Computed values

BeSnP2 (space group I-42d)
functional: an optimally tuned hybrid (PBE-based, with a spin-orbit correction)
computed excess of the least direct gap over the band gap, by the optimally tuned hybrid: 0.13 eV

Rb2Zn3O4 (space group C2/c)
functional: an optimally tuned hybrid (PBE-based, with a spin-orbit correction)
computed excess of the least direct gap over the band gap, by the optimally tuned hybrid: 0.00 eV

boron nitride (space group Fmm2)
functional: an optimally tuned hybrid (PBE-based)
computed excess of the least direct gap over the band gap, by the optimally tuned hybrid: 1.29 eV
tuned share of exact exchange at short range: 30.7 %
spread of the Wannier function that it's tuned on: 1.32 Å²

copper vanadium selenide (space group P-43m)
functional: an optimally tuned hybrid (PBE-based, with a spin-orbit correction)
computed excess of the least direct gap over the band gap, by the optimally tuned hybrid: 0.36 eV

strontium hexafluorosilicate (space group R-3m)
functional: an optimally tuned hybrid (PBE-based, with a spin-orbit correction)
computed excess of the least direct gap over the band gap, by the optimally tuned hybrid: 0.00 eV

CsLaZnTe3 (space group Cmcm)
functional: an optimally tuned hybrid (PBE-based, with a spin-orbit correction)
computed excess of the least direct gap over the band gap, by the optimally tuned hybrid: 0.05 eV

Ba4Zr3O10 (space group I4/mmm)
functional: an optimally tuned hybrid (PBE-based, with a spin-orbit correction)
computed excess of the least direct gap over the band gap, by the optimally tuned hybrid: 0.15 eV

α-lithium aluminum hexahydride
functional: an optimally tuned hybrid (PBE-based)
computed excess of the least direct gap over the band gap, by the optimally tuned hybrid: 0.25 eV
tuned share of exact exchange at short range: 44.2 %
spread of the Wannier function that it's tuned on: 2.65 Å²

monoclinic aluminum niobate
functional: an optimally tuned hybrid (PBE-based, with a spin-orbit correction)
computed excess of the least direct gap over the band gap, by the optimally tuned hybrid: 0.25 eV